First-principles data

Task: estimate the r2SCAN+rVV10 on rescaled r2SCAN geometries result for Ar hopping between interstitial positions in Cu-Al compound CuAl$_2$ (space group No. 140) (remark: not checked against measurements; the small cell strains the interstitial, raising its energy; the small cell strains the saddle, raising its energy).
Answer: diffusion barrier along [001] without ZPE correction 0.26 eV and migration energy E$_m$ along [001] including r2SCAN ZPE 0.25 eV